DFT results

amorphous hafnium aluminum lanthanum silicon oxynitride (Hf0.46Al0.44La0.05Si0.05O1.627N0.086)
functional: r²SCAN+rVV10
remark: a learned potential made the glass
vibrational specific heat (harmonic, T = 500 K): 0.451 J/(g K)
vibrational specific heat (harmonic, T = 600 K): 0.470 J/(g K)

amorphous hafnium oxynitride (HfO1.021N0.653)
functional: r²SCAN+rVV10
remark: a learned potential made the glass
vibrational specific heat (harmonic, T = 500 K): 0.292 J/(g K)
vibrational specific heat (harmonic, T = 600 K): 0.301 J/(g K)

amorphous Te0.58Se0.22Ge0.2
functional: r²SCAN+rVV10
remark: a learned potential made the glass
vibrational specific heat (harmonic, T = 100 K): 0.182 J/(g K)
vibrational specific heat (harmonic, T = 150 K): 0.207 J/(g K)
vibrational specific heat (harmonic, T = 200 K): 0.218 J/(g K)
vibrational specific heat (harmonic, T = 250 K): 0.224 J/(g K)
vibrational specific heat (harmonic, T = 300 K): 0.227 J/(g K)
vibrational specific heat (harmonic, T = 400 K): 0.231 J/(g K)

amorphous Co0.73Fe0.15B0.12
functional: r2SCAN
remark: a learned potential made the glass
vibrational specific heat (harmonic, T = 500 K): 0.452 J/(g K)
vibrational specific heat (harmonic, T = 600 K): 0.459 J/(g K)

amorphous Fe0.83B0.1Si0.07
functional: r2SCAN
remark: a learned potential made the glass
vibrational specific heat (harmonic, T = 100 K): 0.236 J/(g K)
vibrational specific heat (harmonic, T = 150 K): 0.334 J/(g K)
vibrational specific heat (harmonic, T = 200 K): 0.391 J/(g K)
vibrational specific heat (harmonic, T = 250 K): 0.424 J/(g K)
vibrational specific heat (harmonic, T = 300 K): 0.445 J/(g K)
vibrational specific heat (harmonic, T = 400 K): 0.469 J/(g K)

amorphous Si0.58Sr0.35Ba0.07O1.58
functional: r²SCAN+rVV10
remark: a learned potential made the glass
vibrational specific heat (harmonic, T = 500 K): 0.657 J/(g K)
vibrational specific heat (harmonic, T = 600 K): 0.689 J/(g K)

amorphous silicon aluminum oxynitride (Si0.52Al0.48O1.28N0.32)
functional: r²SCAN+rVV10
remark: a learned potential made the glass
vibrational specific heat (harmonic, T = 100 K): 0.225 J/(g K)
vibrational specific heat (harmonic, T = 150 K): 0.387 J/(g K)
vibrational specific heat (harmonic, T = 200 K): 0.529 J/(g K)
vibrational specific heat (harmonic, T = 250 K): 0.649 J/(g K)
vibrational specific heat (harmonic, T = 300 K): 0.748 J/(g K)
vibrational specific heat (harmonic, T = 400 K): 0.893 J/(g K)

amorphous Al0.95Sr0.05Ox
functional: r²SCAN+rVV10
remark: a learned potential made the glass
vibrational specific heat (harmonic, T = 500 K): 0.962 J/(g K)
vibrational specific heat (harmonic, T = 600 K): 1.01 J/(g K)